{"compound": "clean Cu(100)", "system": "ordered monolayer of the phosphonic acid C12H11O3P (R-PO(OH)2 → RPO3H* + ½ H2, R = biphenyl-4-yl), coverage 4.51 molecules nm⁻², 2 per surface cell", "method": "rev-vdW-DF2", "remark": "not checked against measurements", "reaction energy per molecule relative to the uncoated surface and gas-phase molecules (negative = favorable) [eV]": -2.31, "areal reaction energy ΔE/A (uncoated surface and gas as reference, ΔE < 0 favorable) [eV/nm²]": -10.4, "work function of the bare surface [eV]": 4.81}